At the MACE-MPA-0 (machine-learned potential) level, FeCu2Ga4 in I4/mmm (-2% biaxial strain in the (100) plane) shows a total energy per atom referenced to zero strain of 7.775 meV per atom and a mean biaxial stress (tension positive) of -4.499 GPa.